DFT results

Task: estimate the DFT-r2SCAN result for interstitial N at the Σ7 (321)[-111] symmetric tilt grain boundary in CsCl-type RuAl (1 solute atom per 1.00 nm²) (remark: not checked against measurements).
Answer: segregation energy from an interstitial site in bulk RuAl (negative if bound) (most stable site) -0.70 eV

Task: estimate the DFT-PBEsol result for interstitial C at the coincidence interface of RuAl(110) with Si-terminated 3C-SiC(111) (solute coverage 1 atom per 1.64 nm², 13:20 coincidence cell, 16.1° rotation, SiC strained 0.8% and -1.3%) (remark: not checked against measurements; an idealized interface, with no sites tried inside the SiC).
Answer: segregation energy from an interstitial site in bulk RuAl (negative if bound) (most stable site) -0.07 eV

Task: estimate the DFT-r2SCAN result for an interstitial N atom at the coincidence interface formed by the RuAl(110) and Ti(0001) surfaces (site: most stable interstitial, area per solute: 1.26 nm², matched surface cells: 10:18, rotation: 5.3°, Ti strain: -2.2% and -4.2%) (remark: not checked against measurements; an idealized interface, with no sites tried inside the Ti).
Answer: segregation energy from an interstitial site in bulk RuAl (negative if bound) -2.44 eV

Task: estimate the RPBE result for interstitial O at the RuAl(110)/N-terminated TiN(111) interface (solute coverage 1 atom per 1.64 nm², 13:21 coincidence cell, 11.3° rotation, TiN strained 1.7% and -1.2%) (remark: not checked against measurements; an idealized interface, with no sites tried inside the TiN).
Answer: segregation energy from an interstitial site in bulk RuAl (negative if bound) (most stable site) -0.64 eV